{"compound": "iridium tungsten oxide IrWO5", "space_group": "Amm2, #38", "system": "neutral iridium on the tungsten site, supercell size: 28 atoms", "method": "DFT (PBE)", "DOS near EF (about ±0.4 eV) [states/eV per atom]": 0.304}
{"compound": "Cu2TeSe", "space_group": "P3m1, #156", "method": "DFT (PBEsol)", "DOS near EF (about ±0.4 eV) [states/eV per atom]": 0.335}